First-principles data

According to ωB97M-V/SMD//B3LYP-D4, the third transition state in the aqueous cleavage of the Mo-N bond of MoO2(OH)-NHMoO2OH (a cluster model of the oxidised surface of a nitride of Mo) by HO2⁻ (keeping its O-O bond) (3 further explicit waters, etchant at 1 mol/L, a path on which the metal first binds the new group; at this point: Mo-N breaks) has a Mo-N Wiberg bond order (bond to the leaving group) of 0.04, an intrinsic atomic orbital charge on the central Mo of 1.93 e and an intrinsic atomic orbital charge on the leaving N of -0.96 e. At the HSE06 on r2SCAN geometries level, an O atom (bonded to 3 In; 2.22 Å from the defect) at interstitial H (charge -1; as a hydroxyl; nearest metals Zn at 2.5 Å, In at 2.6 Å, In at 2.7 Å, In at 2.7 Å and In at 2.7 Å) in amorphous InGaZnO4 (cooled at 3 K/ps) (remark: such values missed their lab check; a learned potential made the glass; metals trap two of the electrons, and in HSE06 such forms are almost never as stable as charge +1; includes a lasting rearrangement of the glass) shows a quadrupole coupling C_Q of ¹⁷O of 5.29 MHz. At the DFT-r2SCAN level, an O atom (bonded to 3 In and 1 Zn; 2.94 Å from the defect) at an O vacancy (charge 0; the missing O was bonded to 2 In and 2 Zn; nearest metals In at 1.7 Å, In at 2.0 Å, Zn at 2.1 Å, Zn at 2.5 Å and In at 3.6 Å) in amorphous InZnO_x (In/Zn = 1/1) (remark: such values missed their lab check; a learned potential made the glass) shows a quadrupole coupling C_Q of ¹⁷O of -2.56 MHz and a field-gradient asymmetry η of 0.56. At the transition-state theory with Eckart tunneling on ωB97M-V//ωB97X-D3(BJ) level, the gas-phase protolysis MoHCp(CO)3 + HI → MoHI(CO)3 + CpH (remark: this method missed its lab check on rates) shows a log10 of the reaction probability per collision (100 °C, high-pressure limit) of -23.3, a log10 of the reaction probability per collision (200 °C, high-pressure limit) of -19.2, a log10 of the reaction probability per collision (300 °C, high-pressure limit) of -16.6 and a log10 of the reaction probability per collision (400 °C, high-pressure limit) of -14.7. At the r2SCAN+rVV10 level, a short-circuited Mo(110)/HfO2(001)/Mo(110) capacitor with a polar Pca2_1 film (8 cation planes thick, bcc Mo strained to fit the film, abrupt single-domain model, polarization counted from cubic fluorite, with 1/2 O added for each outermost cation at its top interface, at the top electrode) (remark: this method missed its lab check; includes any change in the interface's bonding) shows a change in the electron barrier on polarization switching (pointing away from the electrode minus toward it) of 0.11 eV and an effective screening length of 0.008 Å. At the PBEsol on r2SCAN geometries level, Sn substituted at the Ta position in non-crystalline TaB2 (averaged over the different sites) (remark: not checked against measurements; a learned potential made the glass; only 2 sites gave a value; sites were chosen for an easy hop of the host's atom) shows a binding energy to a neighbouring Ta vacancy (positive if they attract) of 0.74 eV. At the rev-vdW-DF2//r2SCAN+rVV10 level, the reaction OH(surface) + HBr(g) → Br(surface) + H2O(g) on GaN(0001) (initially 0.75 ML OH + 0.25 ML H2O filling the Ga top sites) with 8.6 Br atoms per nm² in place of OH (lateral cell area of 1.05 nm²) (remark: not checked against measurements; a rebuilt layer, which a real surface needn't reach; the polar slab has an unscreened field; the starting surface has a lower form) shows a mean reaction energy (from zero up to this coverage) of -0.32 eV and a mean reaction energy (from 5.7 per nm² up to this coverage) of 0.18 eV. At the rev-vdW-DF2 level, the band of the Si-N stretch of NH bonded to Hf and Si (one mode per cell) at the reacting site before the step N-Hf(NH2)(NEtMe)2* + NH3 → N-Hf(NH2)2(NEtMe)* + HNEtMe (earlier: Hf(NEtMe)4 binds at N-H and loses NEtMe as HNEtMe, then NH3 replaces the grafted group's NEtMe with NH2, releasing HNEtMe) on NH2/NH-terminated β-Si3N4(0001) (6.0 NH2 nm⁻², 6.0 NH nm⁻²) (lateral cell size 1.5 nm²) (remark: such values missed their lab check in r2SCAN+rVV10) shows a harmonic wavenumber of 863 cm-1. At the RPBE//r2SCAN+rVV10 level, the reaction Zr* + 4 F* + 4 C2H6(g) → Zr vacancy + Zr(C2H5)4(g) + 4 HF(g) at a top Zr atom (originally bonded to 6 F; already out on the surface, 6.4 Å from its lattice site) on fluorinated monoclinic ZrO2(-111) surface at a F coverage of 18.0 nm⁻² (on a reconstructed surface, cell area 1.33 nm²) (remark: r2SCAN+rVV10 missed its lab check on which materials etch; the surface has many rebuilt forms, and lower ones may exist; the surface is metastable, as it has a lower form) shows an overall reaction energy per atom removed of 11.25 eV. According to HSE06 on r2SCAN+rVV10 geometries, a CuGaP2Se6 monolayer isostructural with monolayer CuInP2S6 (high-symmetry nonpolar form, at the FE lattice parameters) (remark: not checked against measurements) has an energy relative to the polar form of 93.94 meV per 10-atom cell. At the HSE06 on r2SCAN+rVV10 geometries level, an unsupported monoclinic θ-Al2O3(-201) film (C2/m, 4 cation layers) (Miller indices referred to a 11.8 × 2.9 × 5.6 Å cell, clean surface) (remark: not checked against measurements; the k-mesh can miss a band edge) shows an electron affinity (from the bulk band edge, mean of both faces) of 2.07 eV. At the ωB97M-V//ωB97X-D3(BJ) level, gaseous BMe3(thf) (name: trimethyl(tetrahydrofuran)boron) (remark: not checked against measurements) shows a vertical ionization energy of 9.41 eV and an adiabatic ionization energy of 7.97 eV. At the r2SCAN with semicore states level, a Ga atom (bonded to 5 O at 1.86 to 2.12 Å) in amorphous In-Ga oxide (In:Ga = 1:1) (defect-free, quenched sample 5) (remark: such values missed their lab check; a learned potential made the glass) shows a quadrupole coupling C_Q of ⁷¹Ga of -18.5 MHz. At the r2SCAN-D4/SMD//B3LYP-D4 level, the aqueous cleavage of the Si-Si bond of SiF3-Si(OH)3 (a cluster model of silicon) by F⁻ (3 further explicit waters, etchant at 1 mol/L, associative path) (remark: this method missed its lab check) shows a Gibbs energy of the first transition state relative to the separated reactants (Si-F forms, 25 °C) of -5.3 kJ/mol, a Gibbs energy of the first intermediate relative to the separated reactants (adduct, 25 °C) of -39.7 kJ/mol, a Gibbs energy of the second transition state relative to the separated reactants (Si-O forms and H transfer, 25 °C) of 26.5 kJ/mol, a Gibbs energy of the second intermediate relative to the separated reactants (adduct, 25 °C) of 23.3 kJ/mol, a Gibbs energy of the third transition state relative to the separated reactants (Si-Si breaks, 25 °C) of 66.3 kJ/mol and a Gibbs energy of the third intermediate relative to the separated reactants (with the bond broken and a new group on the center, 25 °C) of 38.0 kJ/mol. According to RPBE//r2SCAN+rVV10, the etch step (*O)3SiF + HF(g) + HF(g) → (*O)2SiF2 + *OH + HF(g) (HF breaking the Si-O back bond, with a second HF as the proton's relay) on non-crystalline SiO2 bearing 4.1 fluorine atoms per nm² (Si site with initial bond lengths Si-F 1.56 Å and Si-O 1.61, 1.62, 1.64 Å, breaking the 1.64 Å bond, 1.45 nm² cell) (remark: r2SCAN+rVV10 missed its lab check on barriers; one patch of a glass that a learned potential made; one site of one small amorphous model; the surface is metastable, as it has a lower form) has an activation barrier (from the adsorbed state) of 0.90 eV, a transition-state energy (relative to the separated reactants) of 0.97 eV, a reverse barrier (from the adsorbed products) of 2.26 eV and an overall barrier (largest rise from any state to a later one, desorption included) of 0.97 eV. At the r2SCAN-D4//ωB97X-D3(BJ) level, the protonolysis reaction W(CH3)6(g) + HBr(g) → W(CH3)5Br(g) + CH4(g) (remark: the same calculation in ωB97M-V missed its lab check on transition metals' reaction enthalpies) shows a reaction enthalpy at 298 K of -158.6 kJ/mol. At the HSE06 on r2SCAN geometries level, an O atom (bonded to 2 In and 2 Zn; 3.27 Å from the defect) at an O vacancy holding one H (charge -1; as H on metal; the missing O was bonded to 4 Zn; nearest metals Zn at 1.7 Å, Zn at 1.8 Å, Zn at 1.9 Å, Zn at 2.1 Å and Zn at 3.2 Å) in amorphous InZnO_x (In/Zn = 1/5) (remark: such values missed their lab check; a learned potential made the glass; it may ionize in a larger cell; metals trap two of the electrons, and in HSE06 such forms are almost never as stable as charge +1; the sign means little, as η is near 1) shows a quadrupole coupling C_Q of ¹⁷O of 2.80 MHz. At the DFT-r2SCAN level, an O atom (bonded to 2 In and 1 Zn; 3.92 Å from the defect) at an O vacancy with one H 2.9 Å away (charge -1; as H on metal; the missing O was bonded to 2 In, 1 Ga and 1 Zn; the metals nearest to the vacant site are Ga at 1.6 Å, In at 1.9 Å, Zn at 2.3 Å, In at 2.3 Å and Zn at 3.0 Å) in amorphous multicomponent oxide with In, Ga and Zn cations in a mole ratio of 2:1:1 (remark: such values missed their lab check; a learned potential made the glass; it may ionize in a larger cell; metals trap two of the electrons, and in HSE06 such forms are almost never as stable as charge +1) shows a quadrupole coupling C_Q of ¹⁷O of 5.30 MHz and a field-gradient asymmetry η of 0.74. According to harmonic transition-state theory on optB88-vdW//rev-vdW-DF2, the surface reaction HCOOH_ads → HCOO_ads + H_ads on Mo(321) with 2.7 × 10¹⁴ cm⁻² of preadsorbed CH2CHCH2 (simulation cell of 1.11 nm² in the surface plane) (remark: the same calculation in rev-vdW-DF2 missed its lab check on clean surfaces' barriers) has a log10 of the forward rate constant in s⁻¹ (200 °C) of 11.3, a log10 of the forward rate constant in s⁻¹ (300 °C) of 11.6, a log10 of the forward rate constant in s⁻¹ (400 °C) of 11.8 and a log10 of the backward rate constant in s⁻¹ (300 °C, per site at unit coverages) of -0.8. According to rev-vdW-DF2, inward transport of atomic hydrogen at the Mo3Si (110) facet terminated by silicon (H overlayer of areal density 10.3 nm⁻² (7 atoms per cell), most weakly held atom penetrating from its optimal site on the surface to its optimal site no more than 2.15 Å beneath it, remainder left adsorbed) (remark: not checked against measurements; a lower route may have been missed) has an overall barrier (without zero-point energy) of 1.01 eV, a zero-point correction to the barrier of -0.01 eV and a rate prefactor (300 °C) of 8.4e+12 s⁻¹. At the r2SCAN on r2SCAN+rVV10 geometries level, a free-standing (101) film of 8 cation layers cut from polar orthorhombic (Pca21) ZrO2 (polar axis c, with 1 × (O replaced by 2 F) on each face per 37 Å² cell, faces named by its polarization as cut) (remark: not checked against measurements; the film left that phase as it relaxed, and what it became depends on the search; the bare film is only metastable) shows an energy change from the bare film (per O replaced by 2 F, taking up HF and giving off H2O, negative if favorable) of -3.686 eV. At the DFT-HSE06 level, Ti(Hf)-N(i) in monoclinic HfO2 (net magnetization 1 μB (q = +2), 0 μB (q = +1)) (remark: a lower electronic state was found; such values missed their lab check) shows a relaxation energy (charge +2, from the geometry of charge +1) of 1.80 eV, a Huang Rhys factor (charge +2, from the geometry of charge +1) of 41, an effective phonon energy (charge +2, along the +2/+1 configuration coordinate) of 40 meV, a relaxation energy (charge +1, from the geometry of charge +2) of 2.30 eV, a Huang Rhys factor (charge +1, from the geometry of charge +2) of 36 and an effective phonon energy (charge +1, along the +2/+1 configuration coordinate) of 61 meV. According to DFT-HSE06, self-trapped holes (a peroxide at charge +2) in amorphous In-Ga-Zn oxide (In:Ga:Zn = 2:3:1) (on atoms within a few Å of an O site at the VBM, initially bonded to Ga (1.86 Å), Zn (1.88 Å) and In (2.06 Å)) (remark: a learned potential made the glass; not checked against measurements, and a related check on crystals missed; a single hole may be bound too weakly; one site in one model; a lower form of another sort isn't counted) has a transition level below conduction band (+2/+1) of 1.25 eV and a transition level above valence band (+2/+1) of 1.37 eV. At the HISS level, a Ge dangling bond (backed by three Ge) near the interface of GeO2 on Ge(001) (1.5 Å into the Ge from interface 2, total charge 0, reaction: Ge• + H2O → Ge-OH + H) (remark: one path at one site in one model; the end is hardly a minimum; not checked against measurements) shows an energy of the final state relative to the neutral dangling bond alone and H2O in the gas of 1.62 eV.